{"compound": "aqueous conversion of [Ta(C2H4NO2)(OH)4] (distorted octahedral, singlet, ligand bound by 1 O on N and 1 carbonyl O, protonated at amide N) to [TaO(C2H4NO2)(OH)2(H2O)] (octahedral, singlet, ligand bound by 1 O on N and 1 carbonyl O, protonated at amide N)", "system": "balanced by liquid water; ligand, in any protonation state: acetohydroxamate", "method": "r2SCAN-D4/SMD//B3LYP-D4 with no outer waters", "remark": "not checked against measurements", "standard Gibbs free energy change at 25 °C [kJ/mol]": 7.0}
{"compound": "the aqueous conversion of [ScF(H2O)5]²⁺ (octahedral, singlet) to [ScF(H2O)6]²⁺ (pentagonal bipyramidal, singlet)", "system": "balanced by liquid water", "method": "ωB97M-V/SMD//B3LYP-D4 with 12 explicit outer waters and a learned potential's vibrations", "remark": "not checked against measurements; unsure by about 10 kJ/mol", "standard Gibbs free energy change at 25 °C [kJ/mol]": 3.0}
{"compound": "the aqueous conversion of [Ru(NO3)(H2O)5]⁺ (octahedral, singlet, ligand bound by 1 O) to [Ru(NO3)(H2O)4]⁺ (octahedral, singlet, ligand bound by 2 O)", "system": "balanced by liquid water; ligand, in any protonation state: nitrate", "method": "ωB97M-V/SMD//B3LYP-D4 with no outer waters", "remark": "not checked against measurements", "standard Gibbs free energy change at 25 °C [kJ/mol]": 17.5}
{"compound": "aqueous conversion of [In(C10H12N2O8)(H2O)2]⁻ (square antiprismatic, singlet, ligand bound by 2 amine N and 4 carboxyl O) to [In(C10H12N2O8)(H2O)]⁻ (pentagonal bipyramidal, singlet, ligand bound by 2 amine N and 4 carboxyl O)", "system": "balanced by liquid water; ligand, in any protonation state: ethylenediaminetetraacetate", "method": "ωB97M-V/SMD//B3LYP-D4 with 12 explicit outer waters and a learned potential's vibrations", "remark": "not checked against measurements; unsure by about 10 kJ/mol", "standard Gibbs free energy change at 25 °C [kJ/mol]": 1.0}
{"compound": "aqueous conversion of [ScCl(OH)(H2O)4]⁺ (octahedral, singlet) to [ScCl(OH)(H2O)5]⁺ (pentagonal bipyramidal, singlet)", "system": "reaction balanced with liquid water", "method": "ωB97M-V/SMD//B3LYP-D4 with 12 explicit outer waters and a learned potential's vibrations", "remark": "not checked against measurements; unsure by about 10 kJ/mol", "standard Gibbs free energy change at 25 °C [kJ/mol]": 3.0}
{"compound": "the aqueous conversion of [CrO2Cl2(H2O)2] (distorted octahedral, singlet) to [CrO2Cl2(H2O)] (trigonal bipyramidal, singlet)", "system": "balanced by liquid water", "method": "LC-ωPBE-D3(BJ)/SMD//B3LYP-D4 with no outer waters", "remark": "not checked against measurements", "standard Gibbs free energy change at 25 °C [kJ/mol]": -7.1}
{"compound": "aqueous conversion of [MoO3(C2H5O2)]⁻ (tetrahedral, singlet, ligand bound by 1 alcohol O, protonated at alcohol O) to [MoO2(C2H4O2)(OH)]⁻ (trigonal bipyramidal, singlet, ligand bound by 2 alcohol O)", "system": "balanced by liquid water; ligand, in any protonation state: ethylene glycol", "method": "LC-ωPBE-D3(BJ)/SMD//B3LYP-D4 with no outer waters", "remark": "not checked against measurements", "standard Gibbs free energy change at 25 °C [kJ/mol]": 7.7}
{"compound": "aqueous conversion of [Te(C3H2O4)(OH)5]⁻ (octahedral, singlet, ligand bound by 1 carboxyl O) to [TeO(C3H2O4)(OH)3]⁻ (octahedral, singlet, ligand bound by 2 carboxyl O)", "system": "balanced by liquid water; ligand, in any protonation state: malonate", "method": "PBE0-D3(BJ)/SMD//B3LYP-D4 with no outer waters", "remark": "not checked against measurements", "standard Gibbs free energy change at 25 °C [kJ/mol]": 9.2}